the RPA on formation and cohesion (on PBEsol's orbitals) run on Al2 Ba1 (space group Fd-3m, cubic) finished: cohesive energy E_coh from ACFDT-RPA = 3.01 eV per atom, ACFDT-RPA formation energy = -0.29 eV per atom
the RPA on formation and cohesion (on PBEsol's orbitals) run on Be2 N3 P1 (space group C2221, orthorhombic) finished: cohesive energy E_coh from ACFDT-RPA = 5.10 eV per atom, ACFDT-RPA formation energy = -1.07 eV per atom
the RPA on formation and cohesion (on PBEsol's orbitals) run on Al2 Sr1 Te4 (space group I422, tetragonal) finished: cohesive energy E_coh from ACFDT-RPA = 3.38 eV per atom, ACFDT-RPA formation energy = -1.02 eV per atom
the RPA on formation and cohesion (on PBEsol's orbitals) run on calcium nitride (space group C2/m, monoclinic) finished: cohesive energy E_coh from ACFDT-RPA = 3.61 eV per atom, ACFDT-RPA formation energy = -0.77 eV per atom [experiment: Ca3N2 (Ia-3): formation enthalpy -431 kJ/mol, or -0.8934 eV/atom (single crystal, 298 K)]